Crystal & Symmetry & Case & Theory & Remark & Electron effective mass m* [m_e] \\
\hline
Zn₃Cd₃SnGe₅As₁₂ & P1, triclinic & - & r2SCAN meta-GGA & doubtful: the gap is so narrow that the bands may be inverted & 0.02 \\
In₂Ga₂TeSe₂S & Pm, monoclinic & - & r2SCAN meta-GGA & - & 0.20 \\
Na₄SiCN₄ & C2/m, monoclinic & - & AM05 & - & 0.58 \\
In₄AlSb₅ & I-4m2, tetragonal & - & r2SCAN+rVV10 & - & 0.03 \\
Al₂SnTe & I-42d, tetragonal & - & r2SCAN meta-GGA & doubtful & 0.33 \\
WMoTe4 & Cmm2 & sheet, 1 layer & rev-vdW-DF2 & - & 0.41 \\
MoPt₂Se₂S₃Te & P1, triclinic & - & MS-B86bl & doubtful & 1.46 \\
LaBrI₂ & Cmcm, orthorhombic & - & rMS-RPBEl & - & 2.49 \\
Sc₂S₃ & P-3m1, trigonal & 2D slab, number of layers: 2 & rMS-RPBEl & - & 0.83 \\
Lu₂Si₂O₇ & P2₁/c, monoclinic & - & r2SCAN+rVV10 & - & 0.46 \\
Zn₅HgS₆ & P1, triclinic & - & DFT-LDA & - & 0.14 \\
LiFeSn₂O₆ & R3, rhombohedral & - & LDA+U & - & 0.32 \\
LaYCu₂S₂Te₂ & Pc, monoclinic & - & GGA-PBEsol & - & 0.33 \\
CaMg₃Nb₂N₆ & P1, triclinic & - & GGA-PBEsol & - & 0.60 \\
Ge₃AsP₂ & C2/m, monoclinic & - & rVV10 & - & 0.14 \\
Al₄GaN₃As₂ & P1, triclinic & - & GGA-PBEsol & doubtful & 0.29 \\